Simulation summary

Q: What does LDA give for a sheet of 2H-MoSSe [P63mc] (4 layers)?
A: The cleavage energy is 0.40 J/m2.

Q: What does PBEsol give for a neutral N vacancy (site 1 of 4) in InB3N4 [P3m1] (32-atom cell)?
A: The density of states within about 0.4 eV of the Fermi level is 0.113 states/eV per atom.

Task: estimate the HSE06 result for a neutral B vacancy (site 1 of 2) in NdAl3B4O12 [R32] (40-atom cell).
Answer: largest spin moment on one atom 2.888 μB

Q: What does PBEsol give for a (110) slab of La6CN2 [No. 2] (6.2 Å film)?
A: The mean distance to the nearest neighbour is 2.410 Å, the distance between the film's outermost nuclei is 4.785 Å and the shortest distance between two atoms is 2.328 Å.

Q: What does r²SCAN give for a neutral Ti vacancy (next to 4 Mo, 4 Pt and 6 Ti) in Ti3Mo2Pt [P4/mmm] (24-atom cell)?
A: The density of states within about 0.4 eV of the Fermi level is 1.016 states/eV per atom.

Task: estimate the LDA result for CaCdI4 [No. 12] (remark: doubtful: it includes the strain energy of another functional's geometry).
Answer: formation energy -1.40 eV/atom

Task: estimate the HSE06 result for TaW3N4 [No. 187] (remark: doubtful: it includes the strain energy of another functional's geometry).
Answer: formation energy -0.31 eV/atom

Task: estimate the mBEEF result for La5Ag2Sn [No. 140].
Answer: density of states within about 0.4 eV of the Fermi level 1.199 states/eV per atom

Task: estimate the SOGGA11 result for a platinum atom occupying a palladium lattice site (site 4 of 4) in Sc2Pd9Te [No. 123] (11.1% Pt).
Answer: density of states within about 0.4 eV of the Fermi level 0.666 states/eV per atom

Q: What does r²SCAN+rVV10 give for neutral manganese on the phosphorus site in MnVP2O8F2 [No. 2] (28-atom cell, from the pure elements)?
A: The formation energy is 3.51 eV.

Task: estimate the LDA result for a (100) slab of VAu [No. 11] (10.9 Å film).
Answer: work function 4.50 eV

Q: What does HSE06 give for a (10-10) film of YCuPb (about 8 Å thick)?
A: The density of states within about 0.2 eV of the Fermi level is 0.431 states/eV per atom.

Q: What does r²SCAN give for a neutral Sr-on-Ca antisite in SrCaPt [F-43m] (48-atom cell)?
A: The calculated gap between filled and empty levels is 0.000 eV.

Task: estimate the HSE06 result for a (110) slab of TaWMoSi6 [No. 107] (9.1 Å film).
Answer: calculated band gap 0.00 eV

Task: estimate the HSE06 result for Pb substituting for Ga in MnGaGe [P4/nmm] (1 in 8).
Answer: density of states within about 0.4 eV of the Fermi level 0.291 states/eV per atom, spin polarisation near the Fermi level -3.15 % and largest spin moment on one atom 4.104 μB

Q: What does PBEsol give for TaRhAl2 [No. 123]?
A: The bulk modulus is 184 GPa.